| Formula | Space group | Case | Functional | Remark | Result |
|---|---|---|---|---|---|
| InGaTa2O8 | Cm | - | PET-OMat-S (machine-learned potential) | without LO-TO splitting | top zone-centre optical mode 909 cm^-1 |
| LuNi<sub>6</sub>Se<sub>8</sub> | No. 225 | using the LuCu<sub>6</sub>Se<sub>8</sub> cell parameters | DFT-r2SCAN | - | electronic DOS in a window of about ±0.4 eV centered on the Fermi energy 1.115 states/eV per atom |